Simulation summary

Crystal & Case & Theory & Remark & Result \\
\hline
SiO2 on Si3N4 & interstitial Si (charge +2; 6.8 Å into the amorphous Si3N4 from the interface; nearest its centre are Si at 0.0 Å, N at 1.7 Å and N at 1.7 Å) in a stack & PBEsol on HSE06 geometries & atoms' shifts narrowly missed their lab check; one small model of the interface; includes a wider rearrangement of the stack; a bond of the stack has broken & initial-state Si 2p binding-energy shift caused by the defect (one atom 3.2 Å from the defect's centre) 1.03 eV; initial-state N 1s binding-energy shift caused by the defect (one atom 3.2 Å from the defect's centre, the lower in value of 2 sorts there) 0.00 eV; initial-state N 1s binding-energy shift caused by the defect (one atom 3.2 Å from the defect's centre, the higher in value of 2 sorts there) 0.15 eV \\
RuCl4* → RuCl3* + Cl* on CsCl-type RuSi(110), Ru/Si termination, 16.5 Ru per nm² precoverage & 0.97 nm² of surface per periodic cell & optB88-vdW//rev-vdW-DF2 & the same calculation in rev-vdW-DF2 missed its lab check on clean surfaces' barriers; the program warned about an electronic state; an adsorbed state may be short-lived; it may split as it lands & activation barrier from the adsorbed reactant 0.06 eV \\